{"formula": "Ag2 Pb1 S2 Se2 Sn1", "sg": "No. 5", "xc": "r2SCAN", "hole eff. mass (directional harmonic avg.) [m0]": 0.593, "highest Γ-point phonon frequency of the simulation cell [cm⁻¹]": 333.2}
{"formula": "Cs1 Rb2 Ta1 Te4", "sg": "No. 121", "xc": "optB88-vdW", "hole eff. mass (directional harmonic avg.) [m0]": 0.837}